DFT results

According to r²SCAN, strontium niobium oxide (Sr5Nb4O15) (P-3c1) (at 300 kelvin) has a 50% thermal conductivity accumulation frequency at 100 nm grain size of 59 cm-1 and a 90% thermal conductivity accumulation frequency at 100 nm grain size of 275 cm-1.